Within r²SCAN, La2TcPt3Si4 in P-4m2 is found to have an imaginary part of the dielectric constant due to interband transitions at 0.5 eV of 38, an imaginary part of the dielectric constant due to interband transitions at 0.75 eV of 39, an imaginary part of the dielectric constant due to interband transitions at 1 eV of 30, an imaginary part of the dielectric constant due to interband transitions at 1.25 eV of 25, an imaginary part of the dielectric constant due to interband transitions at 1.5 eV of 18 and an imaginary part of the dielectric constant due to interband transitions at 2 eV of 22.

GaMoRu2 in Fm-3m was studied in r²SCAN, where its imaginary part of the dielectric constant due to interband transitions at 0.5 eV equals 33, its imaginary part of the dielectric constant due to interband transitions at 0.75 eV equals 25, its imaginary part of the dielectric constant due to interband transitions at 1 eV equals 34, its imaginary part of the dielectric constant due to interband transitions at 1.25 eV equals 28, its imaginary part of the dielectric constant due to interband transitions at 1.5 eV equals 26 and its imaginary part of the dielectric constant due to interband transitions at 2 eV equals 32.

Within r²SCAN, Hf4Ni2AsP in Pm is found to have an imaginary part of the dielectric constant due to interband transitions at 0.5 eV of 56, an imaginary part of the dielectric constant due to interband transitions at 0.75 eV of 49, an imaginary part of the dielectric constant due to interband transitions at 1 eV of 34, an imaginary part of the dielectric constant due to interband transitions at 1.25 eV of 22, an imaginary part of the dielectric constant due to interband transitions at 1.5 eV of 16 and an imaginary part of the dielectric constant due to interband transitions at 2 eV of 14.

Within r²SCAN, MnPd7As2 in I4/mmm is found to have an imaginary part of the dielectric constant due to interband transitions at 3 eV of 12 and an imaginary part of the dielectric constant due to interband transitions at 5 eV of 5.7.